Task: estimate the HISS result for C6H8N2O2Te in P2_1/c, no. 14.
Answer: computed direct band gap 3.223 eV and directionally averaged hole effective mass (harmonic mean) 5.111 mₑ